DFT results

r2SCAN predicts that CsSmZnTe3 (space group Cmcm) has a density of 5.34 g/cm3 and an energy relative to competing phases of -15 meV/atom. When it is measured, the density is 5.575 g/cm³ (orthorhombic, 153 K, calculated from X-ray cell). r2SCAN predicts that the (20$\bar{1}$) surface plane of Ti-Ni-Zn compound TiNi$_{6}$Zn$_{5}$ (space group P2/m) (nonmagnetic calculation) has a surface formation energy of 1.74 J/m2. r²SCAN+D4 gives Ho2SiI2 (space group R-3m) a bulk elastic modulus of 25 GPa. r2SCAN predicts that LaHgGa (space group P63mc) has a shear modulus of elasticity of 41 GPa and an E-modulus of 102 GPa. r2SCAN predicts that the strontium silver oxide Sr$_{2}$AgO$_{3}$ (space group Immm) has a shear modulus of elasticity of 51 GPa and an E-modulus of 130 GPa. the study of doping limits (r²SCAN+rVV10, against HSE06's band edges) predicts that MgZnTeS (space group R3m) has an n-type doping limit (E$_{CBM}$ − E$_{F}$) of 0.31 eV and a p-type dopability limit above the valence band edge of -0.60 eV. a search for surface states (r²SCAN) gives BeZnSi$_{2}$P$_{4}$ (space group I$\bar{4}$) (remark: may differ on a face or cut of like energy) a computed in-gap extent of unoccupied surface states below the bulk CBM of 0.71 eV, a computed intrusion of filled surface bands into the bulk gap of 0.00 eV and a computed energy range of the band gap covered by surface states of 0.71 eV. a hydrogen-like model (on r²SCAN's band mass) gives Ti on In's site in In2GeSe (space group I-42d) (remark: a hydrogen-like estimate) a donor ionisation energy E$_{C}$ − E$_{D}$ calculated with HSE06 of 0.00 eV and a HSE06 trap depth of the deepest defect level, relative to the nearest band edge of 0.00 eV. r2SCAN gives the (112) tetragonal NbRu surface a surface formation energy of 2.23 J/m2. r2SCAN gives the (211) surface plane of indium molybdenum oxide In$_{2}$MoO$_{6}$ (space group P4$_{2}$/mnm) a surface formation energy of 0.95 J/m2. r²SCAN+rVV10 predicts that the scandium indium sulfide Sc$_{4}$InS$_{6}$ (space group Cmcm) has a volume of 20.3 A^3/atom. r2SCAN predicts that the (0001) surface plane of yttrium zinc telluride Y$_{2}$Zn$_{2}$Te (space group R$\bar{3}$m) has a work function of 4.50 eV.